Calculations on Ni$_{4}$CuAl$_{8}$ [R$\bar{3}$m, no. 166] with r2SCAN meta-GGA yield a mean atomic volume of 14.0 A^3/atom.